| compound | space group | case | functional | remark | result |
|---|---|---|---|---|---|
| PuCo2B2 | I4/mmm | - | GGA-PBEsol | - | theoretical density 11.22 g cm⁻³; signed distance to the hull of all other phases (positive above) 54 meV atom⁻¹; density of states at the Fermi level 1.47 per eV per atom |
| tetragonal As1 Sb1 U1 | P4/nmm | - | r2SCAN+rVV10 | - | enthalpy of formation -0.76 eV per atom |
| monoclinic Cu2 Hg1 S3 Se1 Si1 | Cm | - | r2SCAN meta-GGA | - | mean atomic volume 19.9 Å³/atom |
| rhombohedral B3 In1 O6(11-20) surface | R3 | - | r2SCAN meta-GGA | - | surface energy 0.67 J/m² |
| tetragonal Hg1 Mg4 Se5 | I-4m2 | - | DD-r2SCANH with spin-orbit coupling | - | lowest direct band-to-band transition energy minus band gap in DD-r2SCANH 0.00 eV |
| Sc12Zr24C24N12F | R3 | no spin | r2SCAN meta-GGA | - | theoretical density 5.74 g cm⁻³; atomization energy per atom 7.06 eV per atom; density of states at the Fermi level 0.108 per eV per atom |
| cubic Ag1 Te3(211) surface | Im-3m | - | r2SCAN+rVV10 | - | WF 4.81 eV |
| TiMo3As4 | Pm | (011) surface | r2SCAN meta-GGA | on the second side of (011), with the saddle 0.39 eV below the gas | ΔE‡_diss from H2O(g) (r²SCAN) 0.00 eV |